1. Mg5Rh4Ga2 in P-1, (001) surface, 14.9 Å film: PET-OMat-S (machine-learned potential) surface energy σ 1.46 J m-2
2. rhombohedral BaRh<sub>2</sub>Sb (10-10) surface in R-3m, no. 166, slab thickness = 7.8 Å: MACE-MPA-0 (machine-learned potential) surface energy σ 0.90 J m-2
3. trigonal Y<sub>2</sub>CF<sub>2</sub> (11-20) surface in P-3m1, no. 164, slab thickness = 10.9 Å: MS1 (remark: doubtful: it includes the strain energy of another functional's geometry) surface energy σ 1.48 J m-2
4. monoclinic InAl<sub>4</sub>P<sub>2</sub>As<sub>3</sub> (010) surface in Cm, no. 8, slab thickness = 6.0 Å: PET-OMat-S (machine-learned potential) surface energy σ 0.74 J m-2
5. La2PtSe in R-3m, (10-10) surface, 12.0 Å film: PET-OMAD-S (machine-learned potential) surface energy σ 0.98 J m-2
6. trigonal La<sub>2</sub>Pd<sub>6</sub>Al (10-10) surface in P-3m1, no. 164, slab thickness = 14.9 Å: DFT-PBEsol surface energy σ 1.43 J m-2
7. cubic CrMnRuAs (110) surface in F-43m, no. 216, slab thickness = 8.3 Å: DFT-PBEsol (remark: doubtful) surface energy σ 2.20 J m-2
8. RuNi4Ga5 in P4/mmm, (110) surface, 6.2 Å film: DFT-PBEsol surface energy σ 1.40 J m-2
9. rhombohedral In<sub>3</sub>AlN<sub>4</sub> (11-20) surface in R-3m, no. 166, slab thickness = 6.4 Å: PBEsol+D3 (remark: doubtful: it includes the strain energy of another functional's geometry) surface energy σ 2.04 J m-2
10. tetragonal SrZnCl<sub>4</sub> (001) surface in I4<sub>1</sub>/a, no. 88, slab thickness = 14.3 Å: DFT-PBEsol surface energy σ 0.21 J m-2
11. trigonal SrAl<sub>2</sub>Ge<sub>2</sub>O<sub>8</sub> (10-11) surface in P-3, no. 147, slab thickness = 11.9 Å: DFT-HSE06 surface energy σ 1.15 J m-2
12. tetragonal RuPtNi<sub>2</sub>Al<sub>4</sub> (110) surface in P4mm, no. 99, slab thickness = 10.6 Å: r2SCAN+rVV10 surface energy σ 1.96 J m-2
13. tetragonal IrPt (100) surface in P4/nmm, no. 129, slab thickness = 9.6 Å: r2SCAN+SOC surface energy σ 2.56 J m-2
14. cubic Ba<sub>2</sub>Au (110) surface in Fd-3m, no. 227, slab thickness = 11.6 Å: DFT-PBEsol surface energy σ 0.46 J m-2
15. low-temperature triclinic IrTe<sub>2</sub> (100) surface, slab thickness = 9.1 Å: DFT-PBEsol surface energy σ 0.98 J m-2
16. Zr4NO in I41md, (110) surface, 8.0 Å film: DFT-r2SCAN (remark: doubtful: it includes the strain energy of another functional's geometry) surface energy σ 2.41 J m-2
17. Ta3Mo5 in I4/mmm, (100) surface, 4.5 Å film: DFT-r2SCAN surface energy σ 2.97 J m-2
18. SrMg4Ga2 in Cmmm, (100) surface, 6.8 Å film: HISS (remark: doubtful: it includes the strain energy of another functional's geometry) surface energy σ 0.92 J m-2
19. monoclinic MnGa<sub>2</sub>O<sub>4</sub> (010) surface in C2/m, no. 12, slab thickness = 7.5 Å: HISS (remark: not the ground state; doubtful: it includes the strain energy of another functional's geometry) surface energy σ 1.33 J m-2
20. tetragonal Mn<sub>2</sub>Pd<sub>3</sub> (001) surface in I4/mmm, no. 139, slab thickness = 15.5 Å: TM (remark: not the ground state; doubtful: it includes the strain energy of another functional's geometry) surface energy σ 1.79 J m-2
21. tetragonal TiNbO<sub>4</sub> (110) surface in I4<sub>1</sub>md, no. 109, slab thickness = 9.4 Å: DFT-HSE06 (remark: doubtful: it includes the strain energy of another functional's geometry) surface energy σ 0.43 J m-2
22. tetragonal La<sub>4</sub>CoBi<sub>2</sub> (100) surface in I4/mmm, no. 139, slab thickness = 7.4 Å: SevenNet-l3i5 (machine-learned potential) surface energy σ 0.35 J m-2
23. Mo2C in R-3m, (11-20) surface, 10.4 Å film: HISS (remark: doubtful: it includes the strain energy of another functional's geometry) surface energy σ 3.63 J m-2
24. stannite Cu<sub>2</sub>CdGeS<sub>4</sub> (100) surface, slab thickness = 8.2 Å: DFT-r2SCAN surface energy σ 0.90 J m-2